Computed values

cubic ScNiAs (F-43m, No. 216), on the lattice of ScPdAs
functional: GGA-PBEsol
net magnetic moment μ: 0.00 μ_B/atom